Q: What does DFT (LDA) give for Ge2As2Te5 (P-3m1)?
A: The reciprocal of the direction-averaged inverse hole effective mass is 0.123 mₑ.

Task: estimate the GLLB-SC result for PbBaCs2Cl6 (P4/mmm).
Answer: reciprocal of the direction-averaged inverse hole effective mass 0.441 mₑ

Task: estimate the DFT-PBEsol result for diamond (C) (at 4 GPa).
Answer: reciprocal of the direction-averaged inverse hole effective mass 0.340 mₑ
Experimentally, C (diamond, Fd-3m) at ambient pressure has a hole mass of 0.75 m_e (Hall effective mass).

Q: What does DFT-PBEsol give for SnSi5C6 (P3m1) (at 4.5 GPa)?
A: The reciprocal of the direction-averaged inverse hole effective mass is 0.616 mₑ.

Task: estimate the revPBE result for Al3BiO6 (R3).
Answer: reciprocal of the direction-averaged inverse hole effective mass 1.685 mₑ

Task: estimate the GLLB-SC result for TiSi2O6 (C2) (-3% biaxial strain in the (001) plane).
Answer: reciprocal of the direction-averaged inverse hole effective mass 2.828 mₑ

Q: What does DFT-PBE give for CdSbGaS4 (I-4)?
A: The reciprocal of the direction-averaged inverse hole effective mass is 0.805 mₑ.

Q: What does RPBE give for AlIn2ScO6 (R3) (-1% uniaxial strain along [0001]) (remark: doubtful)?
A: The reciprocal of the direction-averaged inverse hole effective mass is 2.988 mₑ.